We ran r2SCAN meta-GGA on AlGe in Imm2, No. 44 and found that its resistivity × MFP, worst axis is 143 ×10⁻¹⁶ Ω m².